According to r2SCAN meta-GGA, ZnTi₂C MAX phase has a ρ_calc of 5.25 g/cc, an energy above the lowest-energy combination of other phases of 62 meV atom⁻¹, an E_coh per atom of 5.23 eV atom⁻¹ and a D(EF) of 0.51 per eV per atom.

At the r2SCAN meta-GGA level, HgNi (Pm3̄m, #221) shows a net magnetization of 0.00 Bohr magnetons per atom.